c-silicon, pair made of a substitutional Pt dopant and a substitutional Sn dopant, in its lowest form at each charge
functional: HSE06
remark: the spin is unsure
defect level E(+1/0) − E_v, hydrostatic strain with ΔV/V₀ = -1.5%: 0.340 eV
defect level E(+1/0) − E_v, hydrostatic strain with ΔV/V₀ = +1.5%: 0.364 eV
defect level (+1/0) above E_v with -2% biaxial strain in the (001) plane, in the energetically preferred orientation: 0.092 eV
defect level (+1/0) above E_v with +2% biaxial strain in the (001) plane, in the energetically preferred orientation: 0.138 eV
CTL (+1/0) from the valence band edge at -1% strain, [110] uniaxial loading, most favourable orientation: 0.248 eV
CTL (+1/0) from the valence band edge at +1% strain, [110] uniaxial loading, most favourable orientation: 0.260 eV